We ran r2SCAN-L on W$_2$Nb$_3$Ni intermetallic (space group Pmmm, #47) and found that its calculated band gap is 0.00 eV.

We ran rigid-ion Morse (force field) on zinc aluminum oxide (Zn$_3$Al$_2$O$_6$) (space group R3m, #160) and found that its bulk modulus is 197 GPa.

When Nb$_5$MoSn$_2$ intermetallic (space group P$\bar{4}$m2, #115) (under biaxial strain of -3% in the (001) plane) is calculated with DFT-r2SCAN, the volume is 17.5 Å³/atom.

When NbRh3 (space group P63/mmc) is calculated with PET-OMAD-S (machine-learned potential), the bulk modulus is 275 GPa.

When Hf$_2$Ti$_2$MoIr$_3$ intermetallic (space group I$\bar{4}$m2, #119) is calculated with PET-MAD-S 1.6 (machine-learned potential), the elastic constant C44 is 81.09 GPa, the Poisson's ratio (Hill average) is 0.326, the longitudinal speed of sound in a polycrystal is 4.506 km/s, the transverse speed of sound in a polycrystal is 2.292 km/s and the elastic Debye temperature is 301.8 K.

When ZrW$_2$MoSe$_3$S$_5$ (space group Pm, #6) is calculated with r2SCAN+D3(BJ), the density of states within about 0.4 eV of the Fermi level is 0.251 states/eV per atom.

When Ba2Sr2SnS5 (space group P1) (P1 order with 44% unlike pairs) is calculated with PET-OMat-S (machine-learned potential), the volume is 30.0 Å³/atom.

We ran BLYP on lanthanum molybdenum oxide (La$_6$MoO$_{12}$) (space group R$\bar{3}$, #148) (remark: doubtful: it includes the strain energy of another functional's geometry) and found that its formation energy is -3.38 eV/atom.